First-principles data

Calculations on the transition state of the gas-phase protolysis Ti(CH3)2Cp2 + CH3OH → Ti(CH3O)(CH3)2Cp + CpH (along the singlet reaction coordinate) with ωB97X-D3(BJ) yield an interatomic distance R(Ti-C) of the cleaving bond of 2.75 Å, a MBO of the breaking Ti–C bond of 0.51, an interatomic distance R(H-O) of the cleaving bond of 1.23 Å, a MBO of the breaking H–O bond of 0.39, a r_Ti–O (forming bond) of 1.96 Å and a MBO of the forming Ti–O bond of 0.60.